Computed values

## Mg2HfZrN4 in P2/m, Li substituting for Mg (site 1 of 2), 1 in 8
AM05 results
remark: doubtful: it includes the strain energy of another functional's geometry
substitution energy E$_{sub}$: 2.02 eV

## wurtzite GaAs in P63mc, Rh substituting for Ga, 1 in 24
r²SCAN+D3(BJ)-ATM results
substitution energy E$_{sub}$: 1.89 eV

## rhombohedral Nb$_2$Fe$_3$Co in R$\bar{3}$m, Ni$_{\mathrm{Co}}$ defect, sublattice concentration 1/4
DFT (r2SCAN) results
substitution energy E$_{sub}$: 0.24 eV

## beta-Sr$_2$SiO$_4$, Na$_{\mathrm{Sr}}$ defect (8-fold site), sublattice concentration 1/8
TM results
remark: doubtful: it includes the strain energy of another functional's geometry
substitution energy E$_{sub}$: 4.78 eV

## tetragonal Au$_2$Cu in I4/mmm, Cd$_{\mathrm{Au}}$ defect, sublattice concentration 1/18
DFT-LDA results
remark: doubtful: it includes the strain energy of another functional's geometry
substitution energy E$_{sub}$: -0.26 eV

## rhombohedral Y$_2$Ir$_3$Zn in R$\bar{3}$m, Mn$_{\mathrm{Ir}}$ defect, sublattice concentration 1/12
TM results
remark: doubtful: it includes the strain energy of another functional's geometry
substitution energy E$_{sub}$: 0.74 eV

## Be2H4BNO3F2 in R3, Ge substituting for B, 1 in 4
r²SCAN+rVV10 results
substitution energy E$_{sub}$: 4.53 eV

## monoclinic Li$_2$CuO$_2$ in C2/m, N$_{\mathrm{O}}$ defect, sublattice concentration 1/12
optPBE-vdW results
remark: doubtful: it includes the strain energy of another functional's geometry
substitution energy E$_{sub}$: 4.00 eV

## tetragonal ZnV$_2$O$_4$ in I4$_1$/amd, Ga$_{\mathrm{V}}$ defect, sublattice concentration 1/8
DFT-LDA results
remark: doubtful: it includes the strain energy of another functional's geometry
substitution energy E$_{sub}$: 1.22 eV

## monoclinic CsSbF$_4$ in C2, Cl$_{\mathrm{F}}$ defect (1-fold site), sublattice concentration 1/16
SCAN+rVV10 results
remark: doubtful: it includes the strain energy of another functional's geometry
substitution energy E$_{sub}$: 2.07 eV

## orthorhombic RuIrCu$_2$Al$_8$ in C222, Zn$_{\mathrm{Al}}$ defect (next to 11 Al, 2 Cu, 1 Ir and 1 Ru), sublattice concentration 1/24
hybrid DFT (HSE06) results
substitution energy E$_{sub}$: 0.59 eV

## trigonal Hf$_2$NbC$_3$ in P$\bar{3}$m1, Zr$_{\mathrm{Nb}}$ defect, sublattice concentration 1/4
BEEF-vdW results
substitution energy E$_{sub}$: -0.60 eV

## In7P2As2Sb3 in I-4m2, Bi substituting for Sb (site 1 of 2), 1 in 6
BLYP+D3 results
remark: doubtful: it includes the strain energy of another functional's geometry
substitution energy E$_{sub}$: 0.35 eV

## Ca2Ir4ZnSi3 in P-4m2, Al substituting for Si (4-fold site), 1 in 9
DFT (PBEsol) results
substitution energy E$_{sub}$: 0.09 eV

## trigonal Ti$_4$CuAl$_5$ in P3m1, Cd$_{\mathrm{Al}}$ defect (site 4 of 5), sublattice concentration 1/20
hybrid DFT (HSE06) results
substitution energy E$_{sub}$: 0.93 eV

## orthorhombic BeSiN2 in Pna21, Cr substituting for Si, 1 in 8
DFT (PBEsol) results
substitution energy E$_{sub}$: 3.35 eV